Simulation summary

[LDA] tetragonal (P42/nmc) Hf0.5Zr0.5O2 with Ti on 6.25% of the cation sites, clamped to the polar phase's (001) plane at -3% biaxial strain, in its own lowest orientation, one quasi-random Hf15Zr15Ti2O64 cell (remark: the same calculation in r2SCAN+rVV10 missed its lab check): energy relative to the polar Pca21 film = 2.5 meV per formula unit
[ωB97M-V//ωB97X-D3(BJ)] the gas-phase dissociative electron attachment e⁻ + HfO → Hf + O⁻ (remark: not checked against measurements; includes a large, rough spin-orbit shift; an atom's spin-orbit lowering may be too small): thermochemical threshold energy at 0 K = 6.73 eV